| formula | space group | method | remark | lowest plasmon energy (DMFT, best-conducting or mean polarization) [eV] |
|---|---|---|---|---|
| Na2CuO2 | Immm | r2SCAN+DMFT at 600 K with no U on the anions, paramagnetic | as a metal, which may be false | 1.23 |